At the DFT (PBEsol) level, Mn4MoTi (F-43m) ((001) plane strained biaxially by -1.6%) shows an E(ε) − E(0) of 5.701 meV/atom and an average in-plane stress (tensile positive) of -4.640 GPa.
According to SevenNet-l3i5 (machine-learned potential), NaCdF3 (R3c) (-1% uniaxial strain along [11-20]) has an E(ε) − E(0) of 0.244 meV/atom and a longitudinal stress in uniaxial tension (+) or compression (−) of -0.518 GPa.
According to r2SCAN meta-GGA, MnNi5 (P-62m) (-2.25% biaxial strain in the (0001) plane, other dimensions held) (remark: doubtful) has an E(ε) − E(0) of 17.35 meV/atom and an average in-plane stress (tensile positive) of -12.02 GPa.
At the r2SCAN meta-GGA level, Cu4PdSr (P-6m2) ((0001) in-plane biaxial strain of +1.5%, no out-of-plane cell relaxation) shows an E(ε) − E(0) of 4.029 meV/atom and an average in-plane stress (tensile positive) of 2.845 GPa.
At the GAM level, Cs2SiH6 (Fm-3m) (-2% uniaxial strain along [001]) shows an E(ε) − E(0) of 0.587 meV/atom and a longitudinal stress in uniaxial tension (+) or compression (−) of -0.427 GPa.
At the r2SCAN meta-GGA level, GaNi9Sc2 (P4/mmm) ((001) in-plane biaxial strain of +2.4%, no out-of-plane cell relaxation) (remark: doubtful) shows an E(ε) − E(0) of 15.06 meV/atom and an average in-plane stress (tensile positive) of 7.936 GPa.
According to PET-OMAD-S (machine-learned potential), 10H-SZn (shear strain of +1.5% between the [11-20] and [1-100] directions) has an E(ε) − E(0) of 0.448 meV/atom and a shearing stress of 0.497 GPa.
According to HISS, Al4Pd5Y (P4/mmm) (uniaxial [100] strain of -1.5%) (remark: doubtful: differences from other cells or methods may come from unequal k-meshes, smearings or other settings) has an E(ε) − E(0) of 0.718 meV/atom and a longitudinal stress in uniaxial tension (+) or compression (−) of -1.163 GPa.
At the r2SCAN+rVV10 level, C6N6O3 (P21) ((001) plane strained biaxially by +1.5%) shows an E(ε) − E(0) of 0.254 meV/atom and an average in-plane stress (tensile positive) of 0.194 GPa.
At the BEEF-vdW level, AsNb (I41md) (uniaxial [110] strain of -2.25%) shows an E(ε) − E(0) of 9.104 meV/atom and a longitudinal stress in uniaxial tension (+) or compression (−) of -7.410 GPa.
At the SevenNet-l3i5+D3(BJ) (machine-learned potential) level, inverse perovskite InNTi3 (uniaxial [001] strain of -0.8%) shows an E(ε) − E(0) of 0.554 meV/atom and a longitudinal stress in uniaxial tension (+) or compression (−) of -1.565 GPa.
At the DFT (PBEsol) level, Au6InSb (Pmm2) (-3% uniaxial strain along [100]) shows an E(ε) − E(0) of 2.392 meV/atom and a longitudinal stress in uniaxial tension (+) or compression (−) of -1.192 GPa.
According to rVV10, Cl4H2Si2 (P21/c) (uniaxial [001] strain of +1%) has an E(ε) − E(0) of 0.051 meV/atom and a longitudinal stress in uniaxial tension (+) or compression (−) of 0.072 GPa.
At the r2SCAN meta-GGA level, B6CNa (Amm2) ((001) plane strained biaxially by +1%) shows an E(ε) − E(0) of 2.270 meV/atom and an average in-plane stress (tensile positive) of 4.565 GPa.
According to Stillinger-Weber (force field), Cd2Hg3S2Se3 (Cm) (-3.6% biaxial strain in the (100) plane, other dimensions held) has an E(ε) − E(0) of 30.30 meV/atom and an average in-plane stress (tensile positive) of -5.370 GPa.
At the SG4 level, Cu2S4SnZn (I-4) (uniaxial [110] strain of -3.6%) shows an E(ε) − E(0) of 6.755 meV/atom and a longitudinal stress in uniaxial tension (+) or compression (−) of -2.980 GPa.
At the r2SCAN meta-GGA level, N2O8SrTi (C2/c) ((100) plane strained biaxially by -3.6%) shows an E(ε) − E(0) of 18.32 meV/atom and an average in-plane stress (tensile positive) of -6.717 GPa.
According to GFN1-xTB (tight binding), Ti3NbC2N2 (R3m) (-4.5% uniaxial strain along [11-20]) has an E(ε) − E(0) of 20.44 meV/atom and a longitudinal stress in uniaxial tension (+) or compression (−) of -16.85 GPa.
According to MACE-MPA-0 (machine-learned potential), AgAuIn4Yb2 (Amm2) (uniaxial [010] strain of -1.5%) has an E(ε) − E(0) of 0.761 meV/atom and a longitudinal stress in uniaxial tension (+) or compression (−) of -0.641 GPa.
At the DFT (PBEsol) level, Al7Co2Mn2 (C2/m) ((001) plane strained biaxially by +2%) shows an E(ε) − E(0) of 8.852 meV/atom and an average in-plane stress (tensile positive) of 5.197 GPa.
At the PET-OMAD-S (machine-learned potential) level, Cu3Mo4 (Fmmm) (uniaxial [001] strain of +1.2%) shows an E(ε) − E(0) of 1.154 meV/atom and a longitudinal stress in uniaxial tension (+) or compression (−) of 2.227 GPa.
According to GAM, As7In8Sb (P-4m2) ((001) plane strained biaxially by +2.4%) has an E(ε) − E(0) of 6.294 meV/atom and an average in-plane stress (tensile positive) of 1.354 GPa.
At the PET-OMAD-S (machine-learned potential) level, AuLa3N3 (P4/mmm) (uniaxial [100] strain of +1.5%) shows an E(ε) − E(0) of 1.544 meV/atom and a longitudinal stress in uniaxial tension (+) or compression (−) of 1.780 GPa.
At the r2SCAN meta-GGA level, Mg3Pb3SSe5 (P3m1) (shear strain of +3% between the [0001] and [1-100] directions) shows an E(ε) − E(0) of 2.835 meV/atom and a shearing stress of 1.248 GPa.